PbCrO3 (Pnma)
functional: r2SCAN+U
current spin polarization P (maximized over direction): 0.0 %
largest altermagnetic splitting between spin-up and spin-down bands: 0.00 eV
average altermagnetic spin splitting: 0.000 eV
energy of the lowest non-altermagnetic order relative to the lowest altermagnetic order: -63.5 meV per magnetic atom

CuCrO4 (copper(II) chromate) (Cmcm)
functional: r2SCAN+U
current spin polarization P (maximized over direction): 0.0 %
largest altermagnetic splitting between spin-up and spin-down bands: 0.00 eV
average altermagnetic spin splitting: 0.000 eV
energy of the lowest non-altermagnetic order relative to the lowest altermagnetic order: -2.0 meV per magnetic atom